1. amorphous InGaZnO4 of low density (4.75 g/cm³), O atom (neighbours Ga at 1.81 Å (which has 4 O), Zn at 1.90 Å (4 O), Zn at 1.92 Å (4 O)), defect-free, quenched sample 5: DFT-r2SCAN (remark: not checked against measurements; a learned potential made the glass) initial-state O 1s core-level binding energy shift relative to the O average in the defect-free film 0.10 eV